DFT results

Within optB88-vdW, a neutral N interstitial in Ba8Au2AgP in P2/m (24-atom cell) is found to have an electronic DOS in a window of about ±0.4 eV centered on the Fermi energy of 0.764 states/eV per atom.
Within BEEF-vdW, substitutional selenium on the arsenic site (SeAs) in AsSc₃Te₃ in P2₁/m (site fraction 1/4) is found to have an electronic DOS in a window of about ±0.4 eV centered on the Fermi energy of 0.245 states/eV per atom.
Ga₃VZn₃ in R3̄m was studied in DFT-LDA, where its electronic DOS in a window of about ±0.4 eV centered on the Fermi energy equals 0.300 states/eV per atom.
Ir₄LaMo₁₁ in P1 (dopants on mutually distant sites) was studied in HSE (remark: doubtful: the cells may differ in a second way, such as a distortion that only some of them made, so their differences needn't come from the stated change), where its electronic DOS in a window of about ±0.4 eV centered on the Fermi energy equals 0.746 states/eV per atom.
Within GGA-PBEsol, I substituting for Cl (1-fold site) in K2NbCl6 in P4/mnc (1 in 24) is found to have an electronic DOS in a window of about ±0.4 eV centered on the Fermi energy of 0.778 states/eV per atom.
Au₄SnY in P4/mmm was studied in GGA-PBEsol, where its electronic DOS in a window of about ±0.4 eV centered on the Fermi energy equals 0.347 states/eV per atom.
A neutral In vacancy in Y4InSe3 in I4/mmm (32-atom cell) was studied in r²SCAN+D3(BJ), where its electronic DOS in a window of about ±0.4 eV centered on the Fermi energy equals 0.368 states/eV per atom.
Within GGA-PBEsol, a neutral vacancy on the aluminum sublattice (VAl) (5-fold site) in Al₆PtSr in P4/mmm (cell size N_atoms = 32) is found to have an electronic DOS in a window of about ±0.4 eV centered on the Fermi energy of 0.331 states/eV per atom.
Within GAM, a neutral Ni vacancy (site 3 of 3) in PtNi6AgAl8 in Cmmm (32-atom cell) is found to have an electronic DOS in a window of about ±0.4 eV centered on the Fermi energy of 0.383 states/eV per atom.
Substitutional arsenic on the germanium site (AsGe) (4-fold site) in Ge₃La₂Rh₄Zn in C222 (site fraction 1/9) was studied in GGA-PBEsol, where its electronic DOS in a window of about ±0.4 eV centered on the Fermi energy equals 0.580 states/eV per atom.
Within vdW-DF-cx, Li3Ag4Au4 in Cm is found to have an electronic DOS in a window of about ±0.4 eV centered on the Fermi energy of 0.257 states/eV per atom.
A neutral oxygen interstitial defect (Oᵢ) in ordered W₀.₅Mo₁.₅C in P2 (cell size N_atoms = 24) was studied in GGA-PBEsol, where its electronic DOS in a window of about ±0.4 eV centered on the Fermi energy equals 0.567 states/eV per atom.
Substitutional hafnium on the vanadium site (Hf_V) in Ru₅Ta₂V in Pbam (site fraction 1/4) was studied in DFT-LDA, where its electronic DOS in a window of about ±0.4 eV centered on the Fermi energy equals 0.604 states/eV per atom.
A neutral tin-on-sulfur antisite defect (SnS) in SSe₃SnTa in P3m1 (cell size N_atoms = 24) was studied in rev-vdW-DF2, where its electronic DOS in a window of about ±0.4 eV centered on the Fermi energy equals 0.406 states/eV per atom.
Within r²SCAN+rVV10, a neutral vanadium-on-titanium antisite defect in O₆TaTiV₂ in R3 (cell size N_atoms = 40) is found to have an electronic DOS in a window of about ±0.4 eV centered on the Fermi energy of 0.356 states/eV per atom, a near-EF spin polarization of 19.43 %, a total spin moment per cell of 22.99 μB and a highest spin magnetic moment among all atomic sites of 2.173 μB.
Zn substituting for In in InTe in Fm-3m (1 in 16) was studied in MGGAC, where its electronic DOS in a window of about ±0.4 eV centered on the Fermi energy equals 0.403 states/eV per atom.
Within AM05, substitutional lead on the indium site (PbIn) in Cu₆InO₈ in Fm3̄m (site fraction 1/4) is found to have an electronic DOS in a window of about ±0.4 eV centered on the Fermi energy of 0.450 states/eV per atom.
Pt₂Ta in Immm was studied in AM05, where its electronic DOS in a window of about ±0.4 eV centered on the Fermi energy equals 0.521 states/eV per atom.
Within optB88-vdW, Cl substituting for Se (site 1 of 4) in TaSe2 in P-6m2 (1 in 24) is found to have an electronic DOS in a window of about ±0.4 eV centered on the Fermi energy of 0.651 states/eV per atom.
Substitutional niobium on the tungsten site (NbW) in ordered ZrW₀.₅Mo₁.₅ in R3̄m (site fraction 1/4) was studied in mBEEF, where its electronic DOS in a window of about ±0.4 eV centered on the Fermi energy equals 0.626 states/eV per atom.
Within r²SCAN+rVV10, AgAlAu₂Te₄ in I4̄2m is found to have an electronic DOS in a window of about ±0.4 eV centered on the Fermi energy of 0.525 states/eV per atom.
Au₅Ca in P6/mmm was studied in GGA-PBEsol (remark: doubtful), where its electronic DOS in a window of about ±0.4 eV centered on the Fermi energy equals 0.374 states/eV per atom.
AgNiZr₄ in P4/mcc was studied in r²SCAN, where its electronic DOS in a window of about ±0.4 eV centered on the Fermi energy equals 1.180 states/eV per atom.
Substitutional mercury on the aluminum site (HgAl) (next to 6 Al and 6 Co) in Al₅Co₂ in P6₃/mmc (site fraction 1/20) was studied in rev-vdW-DF2, where its electronic DOS in a window of about ±0.4 eV centered on the Fermi energy equals 0.354 states/eV per atom.
Within OFR2, a neutral vacancy on the hafnium sublattice (VHf) in HfN₄SrZr₂ in R3m (cell size N_atoms = 32) is found to have an electronic DOS in a window of about ±0.4 eV centered on the Fermi energy of 0.188 states/eV per atom.
Ga₃PdSr₃ in P1̄ was studied in GGA-PBEsol, where its electronic DOS in a window of about ±0.4 eV centered on the Fermi energy equals 0.724 states/eV per atom.
Substitutional manganese on the germanium site (MnGe) (site 5 of 7) in C₅Ge₇ in Cm (site fraction 1/21) was studied in HSE, where its electronic DOS in a window of about ±0.4 eV centered on the Fermi energy equals 0.089 states/eV per atom, its near-EF spin polarization equals 25.46 %, its total spin moment per cell equals 4.671 μB and its highest spin magnetic moment among all atomic sites equals 3.821 μB.
Within GGA-PBEsol, C₂₇La₂Nb₂₅ in I4/mmm (intermediate pair) is found to have an electronic DOS in a window of about ±0.4 eV centered on the Fermi energy of 0.389 states/eV per atom.
Substitutional aluminum on the indium site (AlIn) in InIr₂W in P4/mmm (site fraction 1/8) was studied in GGA-PBEsol, where its electronic DOS in a window of about ±0.4 eV centered on the Fermi energy equals 0.465 states/eV per atom.
Within GGA-PBEsol, a neutral germanium-on-niobium antisite defect (GeNb) in CGeNbZr in P3̄m1 (cell size N_atoms = 32) is found to have an electronic DOS in a window of about ±0.4 eV centered on the Fermi energy of 0.402 states/eV per atom.
A neutral vacancy on the niobium sublattice (v_Nb) (site 1 of 2) in N₅Nb₃V₂ in P6̄m2 (cell size N_atoms = 40) was studied in r²SCAN, where its electronic DOS in a window of about ±0.4 eV centered on the Fermi energy equals 0.241 states/eV per atom.
GaInLaY in P4mm was studied in DFT-LDA, where its electronic DOS in a window of about ±0.4 eV centered on the Fermi energy equals 0.620 states/eV per atom.